Simulation summary

[r²SCAN] Al at the bcc Mo Σ5 (310)[001] symmetric tilt GB, substituted for the most compressed Mo atom, one solute atom per 0.78 nm² of grain boundary (remark: this method missed its lab check): energy change on moving the solute from a substitutional site in bulk Mo to the segregation site = 0.13 eV